Simulation summary

We ran binary-encounter-Bethe (BEB) theory on G0W0 levels//ωB97X-D3(BJ) on gaseous As(O)H (name: hydridooxoarsenic) (remark: not checked against measurements) and found that its electron energy at the peak of the ionisation cross section is 74 eV.

We ran HSE06 hybrid DFT on a defect pair of Fe at the Ga position and Mg at the Ga position in monoclinic Ga2O3 (charge +1, spin 3/2, on the Ga site with 6 O at a mean 2.00 Å and the Ga site with 6 O at a mean 2.00 Å, about C1 symmetry, nucleus: Mg with 6 O at 1.97 to 2.20 Å, part of the defect, 3.08 Å from the atom with the most spin) (remark: the ground state is unsure; the sign means little, as η is near 1) and found that its ²⁵Mg nuclear quadrupole coupling constant is 8.39 MHz and its quadrupole asymmetry parameter is 0.96.